Computed values

Compound & Symmetry & System & Method & Result \\
\hline
tetragonal Hf$_3$NbN$_4$ & P4/mmm & - & DFT-PBE & mass per unit volume 12.34 g/cc; average nearest-neighbor distance 2.224 Å; cell parameter a 3.190 Å; unit-cell edge length c 9.050 Å; ⟨d⟩ from the Hf site to its 6 NNs 2.257 Å \\
trigonal Mo$_4$S$_3$Se$_5$ & P3m1 & P3m1 chemical order, 25% hetero-pairs & PBE+D3(BJ) & mass per unit volume 6.452 g/cc; average nearest-neighbor distance 2.475 Å; cell parameter a 3.227 Å; unit-cell edge length c 24.96 Å \\